We ran rev-vdW-DF2//r2SCAN+rVV10 on the etch step (*O)3SiH + HF(g) + H2O(g) → (*O)2SiHF + *OH + H2O(g) (HF breaking the Si-O back bond, with H2O as the proton's relay) on low-cristobalite SiO<sub>2</sub>(101) carrying 4.9 single silanol (≡Si–OH) sites per nm² (1.63 nm² cell) (remark: not checked against measurements; a better way to the gas may need less) and found that its desorption energy E<sub>des</sub> of the volatile product is 0.49 eV. When the etch step (*Si)SiCl3 + Cl(g) → *Si• + SiCl4(g) (Cl• breaking the last Si-Si back bond; once the site has reacted with 2 Cl2; Ge in place of one of the site's Si neighbours) on Si(100)-(2×1), with one Cl on each dimer atom (1.18 nm² cell) is calculated with RPBE//r2SCAN+rVV10 (remark: not checked against measurements; includes the strain of a crowded layer), the desorption energy of the product molecule is -0.19 eV.